## Y5Ge3 (Fmmm), As substituting for Ge (9-fold site), 1 in 12
r2SCAN+rVV10 results
substitution energy: -0.93 eV

## Sr3SiO5 (P4/ncc), H substituting for O (5-fold site), 1 in 20
hybrid DFT (HSE06) results
substitution energy: 6.23 eV

## BeCu₂SiTe₄ (I4̄2m, tetragonal), Se(Te) defect, on 1 of 16 sublattice sites
N12 results
remark: doubtful: it includes the strain energy of another functional's geometry
substitution energy: -0.34 eV

## Pt₂AgSe₄ (I4₁/amd, tetragonal), Ir(Pt) defect, on 1 of 8 sublattice sites
DFT (PBEsol) results
substitution energy: -0.21 eV

## Ba₂BiNbO₆ (I4/m, tetragonal), Zr(Nb) defect, on 1 of 4 sublattice sites
LAK results
remark: doubtful: it includes the strain energy of another functional's geometry
substitution energy: 0.03 eV

## YCuBC (P4/nmm, tetragonal), Co(Cu) defect, on 1 of 8 sublattice sites
DFT (r2SCAN) results
substitution energy: -0.13 eV

## ordered Ag₂Te₀.₅Se₂.₅ (I4/m, tetragonal), Bi(Se) defect (next to 5 Ag and 1 Te), on 1 of 15 sublattice sites
DFT (r2SCAN) results
substitution energy: 0.42 eV

## ZrMoS₄ (P3̄m1, trigonal), N(S) defect (site 4 of 4), on 1 of 32 sublattice sites
MACE-MPA-0 (machine-learned potential) results
remark: doubtful: it includes the strain energy of another functional's geometry
substitution energy: 2.48 eV